formula, space group, system, theory, valence band maximum below the vacuum level [eV], expt.
(0001) rh-In2O3 surface, -, 7.2 Å film, DFT-PBEsol, 6.81, In2O3 (Ia-3): ionisation energy = 8.15 eV
monoclinic BiSbTe3, No. 12, "nanosheet, 1 layer", PBE0@PBE, 5.59, -
(10-10) wurtzite Si0.5Ge0.5 surface, -, "16.9 Å film, hydrogen-capped", HSE06@PBE, 4.62, -
CsMgCl3, P63/mmc, "(10-10) surface, 6.2 Å film", DFT (LDA), 6.30, -